First-principles data

[PBEsol] interstitial carbon in the asymmetric (-5 -3 4)/(-3 2 1) boundary with 31° misorientation in θ-phase CuAl2, site no. 1 of 95 in order of increasing energy from a machine-learning potential, 0.91 solutes per nm² (remark: not checked against measurements): E(segregated) − E(most stable site in bulk CuAl2) = -0.75 eV